DFT results

- Ti₂WRu (P4/mmm, tetragonal): MACE-MPA-0 (machine-learned potential) atomic volume 15 Å³/atom